LAK on r2SCAN geometries gives a Zn atom (bonded to 5 O; to 4 O without the defect; 2.64 Å from the defect) at interstitial H (charge -1; as a hydroxyl; nearest metals Ga at 2.5 Å, Zn at 2.6 Å, Zn at 2.6 Å, Zn at 2.9 Å and Ga at 2.9 Å) in amorphous In-Ga-Zn oxide (In:Ga:Zn = 1:1:4) (remark: such values missed their lab check; a learned potential made the glass; it may ionize in a larger cell; metals trap two of the electrons, and in HSE06 such forms are almost never as stable as charge +1; the sign means little, as η is near 1) a ⁶⁷Zn quadrupole coupling C_Q (eQV_zz/h) of 19.8 MHz.
HSE06 on r2SCAN geometries predicts that a Zn atom (bonded to 4 O; 3.40 Å from the defect) at interstitial H (charge -1; as H on metal; nearest metals Zn at 1.7 Å, Ga at 1.8 Å, Zn at 2.2 Å, Zn at 3.0 Å and Zn at 3.1 Å) in amorphous gallium-zinc oxide (1:5 Ga:Zn) (remark: such values missed their lab check; a learned potential made the glass; usually not the lowest form at this charge) has a ⁶⁷Zn quadrupole coupling C_Q (eQV_zz/h) of 27.5 MHz.
HSE06 on r2SCAN geometries gives a Zn atom (bonded to 4 O; 3.44 Å from the defect) at interstitial H (charge +1; as a hydroxyl; nearest metals Zn at 2.4 Å, Zn at 2.4 Å, Zn at 2.5 Å, In at 2.7 Å and Zn at 2.7 Å) in amorphous indium-zinc oxide (1:5 In:Zn) (remark: such values missed their lab check; a learned potential made the glass) a ⁶⁷Zn quadrupole coupling C_Q (eQV_zz/h) of -15.6 MHz.
LAK on r2SCAN geometries gives a Zn atom (bonded to 4 O; 3.26 Å from the defect) at an O vacancy (charge 0; the missing O was bonded to 2 In, 1 Ga and 1 Zn; nearest metals In at 2.3 Å, In at 2.4 Å, Zn at 2.5 Å, Ga at 3.0 Å and Zn at 3.2 Å) in amorphous multicomponent oxide with In, Ga and Zn cations in a mole ratio of 2:1:3 (remark: such values missed their lab check; a learned potential made the glass; the sign means little, as η is near 1) a ⁶⁷Zn quadrupole coupling C_Q (eQV_zz/h) of -28.4 MHz.
r2SCAN gives a Zn atom (with a share of the trapped electrons; neighbours O at 1.93 and 1.97 Å; nearest metal Zn at 2.37 Å; 1.53 Å from the defect) at an O vacancy with one H 3.2 Å away (charge -1; as H on metal; the missing O was bonded to 4 Zn; the metals nearest to the vacant site are Zn at 1.5 Å, Zn at 1.6 Å, Zn at 2.0 Å, Zn at 2.7 Å and Zn at 3.2 Å) in amorphous indium-zinc oxide (1:3 In:Zn) (remark: such values missed their lab check; a learned potential made the glass; it may ionize in a larger cell; metals trap two of the electrons, and in HSE06 such forms are almost never as stable as charge +1) a ⁶⁷Zn quadrupole coupling C_Q (eQV_zz/h) of 44.5 MHz and a ηQ of 0.20.
HSE06 on r2SCAN geometries predicts that a Zn atom (bonded to 4 O at 1.93 to 2.04 Å) in amorphous multicomponent oxide with In, Ga and Zn cations in a mole ratio of 1:1:2 (pristine, quenched model 7) (remark: such values missed their lab check; a learned potential made the glass) has a ⁶⁷Zn quadrupole coupling C_Q (eQV_zz/h) of -10.0 MHz.
LAK on r2SCAN geometries gives a Zn atom (with a share of the trapped electrons; neighbours O at 1.95, 2.04 and 2.34 Å; nearest metal Ga at 2.41 Å; 2.73 Å from the defect) at interstitial H (charge -1; as a hydroxyl; nearest metals Zn at 2.2 Å, Ga at 2.5 Å, Zn at 2.5 Å, Zn at 2.7 Å and Ga at 3.0 Å) in amorphous gallium-zinc oxide (1:1 Ga:Zn) (remark: such values missed their lab check; a learned potential made the glass; metals trap two of the electrons; the sign means little, as η is near 1) a ⁶⁷Zn quadrupole coupling C_Q (eQV_zz/h) of 27.4 MHz and a ηQ of 0.94.
LAK on r2SCAN geometries predicts that a Zn atom (bonded to 4 O; 3.00 Å from the defect) at an O vacancy with one H 2.2 Å away (charge -1; as H on metal; the missing O was bonded to 1 In and 2 Ga; the metals nearest to the vacant site are Ga at 1.0 Å, Ga at 1.8 Å, In at 2.7 Å, In at 3.0 Å and Zn at 3.4 Å) in amorphous multicomponent oxide with In, Ga and Zn cations in a mole ratio of 2:1:1 (remark: such values missed their lab check; a learned potential made the glass; metals trap two of the electrons, and in HSE06 such forms are almost never as stable as charge +1) has a ⁶⁷Zn quadrupole coupling C_Q (eQV_zz/h) of -13.7 MHz.